Computed values

Within r2SCAN on HSE06 geometries, F$_{\mathrm{O}}$–Cl$_{\mathrm{O}}$ in alpha-aluminum oxide (#167) (charge -1, spin 1/2, about C1 symmetry, nucleus: Al with 5 O at 1.83 to 2.23 Å, 2.44 Å from the atom with the most spin) (remark: this charge is never the stable one) is found to have a ²⁷Al C$_{Q}$ of -15.4 MHz and a Voronoi spin population of the atom of 0.254 electrons.
Within PBEsol on HSE06 geometries, a Mo$_{\mathrm{Al}}$ center in wurtzite aluminum nitride (#186) (charge 0, spin 1/2, about Cs symmetry, nucleus: Al with 4 N at 1.86 to 1.90 Å, 3.23 Å from the atom with the most spin, mean of 2 alike) (remark: the ground state is unsure) is found to have a ²⁷Al C$_{Q}$ of -1.73 MHz and a Voronoi spin population of the atom of 0.003 electrons.